DFT results

Task: estimate the GGA-PBE result for Ag5PdSn2 (space group Pm).
Answer: volume per atom 19.0 Å3/atom

Task: estimate the PBE+U result for Fe2Tc2O7 (space group I41/amd).
Answer: E_f -1.68 eV atom⁻¹

Q: What does PET-MAD-S 1.6 (machine-learned potential) give for ordered W0.5Mo0.5N (space group P3m1, no. 156) (remark: without LO-TO splitting)?
A: The highest optical phonon frequency at Γ is 726 cm⁻¹.

Q: What does PET-OMat-S (machine-learned potential) give for ordered Ga0.5Al0.5P (space group R3m, no. 160)?
A: The polycrystalline shear modulus in the Voigt-Reuss-Hill approximation is 48.74 GPa, the VRH-averaged elastic modulus E is 121.1 GPa, the elastic modulus C11 is 151.7 GPa, the elastic modulus C12 is 46.55 GPa, the elastic modulus C13 is 36.87 GPa and the elastic modulus C33 is 161.5 GPa.